OH-terminated amorphous SiO2 (4.1 OH nm⁻²), reaction O-H* + MoCl5 → O-MoCl4* + HCl at a full inhibitor layer of benzoic acid (bound by PhCOOH + OH* → C7H5O2* + H2O; 3.4 per nm²), less one molecule per cell,, cell footprint 1.45 nm² by r2SCAN+rVV10 (remark: one patch of a glass that a learned potential made; the slab has a lower form) -> r‡(H–Cl) for the reacting atoms 1.37 Å, r‡(Mo–O) for the reacting atoms 2.02 Å, r‡(O–H) for the reacting atoms 1.55 Å, r‡(Mo–Cl) for the reacting atoms 2.61 Å
OH-terminated amorphous HfO2 (6.7 OH nm⁻²), reaction O-H* + MoCl5 → O-MoCl4* + HCl at a full inhibitor layer of bis(dimethylamino)dimethylsilane (bound by SiMe2(NMe2)2 + H* → SiC4H12N* + C2H7N; 1.7 per nm²), less one molecule per cell,, cell footprint 1.19 nm² by r2SCAN+rVV10 (remark: an unconfirmed saddle; one patch of a glass that a learned potential made) -> r‡(H–Cl) for the reacting atoms 1.49 Å, r‡(Mo–O) for the reacting atoms 1.73 Å, shortest of 3 reacting O–H distances in the TS geometry 0.97 Å, r_TS(O–H), longest of 3 reacting contacts 2.80 Å, r‡(Mo–Cl) for the reacting atoms 4.92 Å
OH-terminated amorphous Al2O3 (7.2 OH nm⁻²), reaction O-H* + MoCl5 → O-MoCl4* + HCl at a full inhibitor layer of benzoic acid (bound by PhCOOH + OH* → C7H5O2* + H2O; 4.5 per nm²), less one molecule per cell,, cell footprint 1.11 nm² by r2SCAN+rVV10 (remark: an unconfirmed saddle; one patch of a glass that a learned potential made; other bonds change too; the slab has a lower form) -> r‡(H–Cl) for the reacting atoms 1.48 Å, r‡(Mo–O) for the reacting atoms 1.85 Å, r‡(O–H) for the reacting atoms 1.33 Å, r‡(Mo–Cl) for the reacting atoms 2.69 Å
hydroxylated rutile-type SnO2(110) with 4.7 μ1-OH and 4.7 μ2-OH per nm², reaction O-H* + HfCl4 → O-HfCl3* + HCl at a full inhibitor layer of (dimethylamino)trimethylsilane (bound by SiMe3(NMe2) + H* → SiC3H9* + C2H7N; 2.3 per nm²), less one molecule per cell,, cell footprint 1.29 nm² by r2SCAN+rVV10 (remark: an unconfirmed saddle; sensitive to the slab's thickness) -> r‡(H–Cl) for the reacting atoms 1.71 Å, r‡(Hf–O) for the reacting atoms 2.02 Å, r‡(O–H) for the reacting atoms 1.07 Å, r‡(Hf–Cl) for the reacting atoms 3.26 Å
O-covered TiN(111) (1 ML O in the sites the next N layer would occupy), 1/3 of the O carrying H, reaction O-H* + HfCl4 → O-HfCl3* + HCl at a full inhibitor layer of 3-hexyne (bound by hexyne + H* → C6H11*; 3.1 per nm²), less one molecule per cell,, cell footprint 1.62 nm² by r2SCAN+rVV10 -> r‡(H–Cl) for the reacting atoms 1.36 Å, r‡(Hf–O) for the reacting atoms 2.23 Å, r‡(O–H) for the reacting atoms 1.62 Å, r‡(Hf–Cl) for the reacting atoms 2.76 Å